Calculated properties

Experimentally, unstrained MgGeO3 (phase not stated) has a refractive index of 1.755 (at 589 nm, middle principal value). With PBEsol, we obtain for MgGeO3 ilmenite (-1% uniaxial strain along [0001]) a wavenumber of the lowest-lying optical phonon at the Brillouin zone centre (negative if imaginary) of 199.1 1/cm, a mean high-frequency relative permittivity of 3.677, an isotropically averaged refractive index n(λ → ∞) of 1.917 and an optical birefringence (extraordinary minus ordinary) of -0.097.
With r2SCAN, we obtain for ordered Sn0.25Si0.75 (P3m1) (at 4 GPa) a relative change in volume ΔV/V0 of -4.602 %.
With HSE06, we obtain for MnAgO2 (C2/m) (+2% biaxial strain in the (100) plane) (remark: not the ground state) a magnetic moment per atom of 1.00 Bohr magnetons per atom.
Calculations on HfPdAgAl (F-43m) (at 10 GPa) with PBEsol yield a volume of 15.7 Å³/atom.
With r2SCAN, we obtain for Pb6S3SeTe2 (C2/m) a ΔHf of -0.61 eV/atom.
With PBEsol, we obtain for Na2ScSbTe4 (P2/m) a volume of 29.6 Å³/atom.
With PBEsol, we obtain for Cd2YSbO6 (R3) (on the lattice of YCd2AsO6) (remark: without LO-TO splitting) a highest optical phonon frequency at Γ of 774 1/cm.
With r2SCAN, we obtain for NiPdIn2 (P4/mmm) a wavenumber of the lowest-lying optical phonon at the Brillouin zone centre (negative if imaginary) of 51.39 1/cm.